Simulation summary

trigonal CaTlSbCl$_6$ (P312), (11$\bar{2}$0)-oriented surface, thickness t = 3.5 Å by HSEsol -> calculated bandgap 3.22 eV
tetragonal Ti$_2$NiAu (P4mm), (110)-oriented surface, thickness t = 8.9 Å by HSE06 -> calculated bandgap 0.00 eV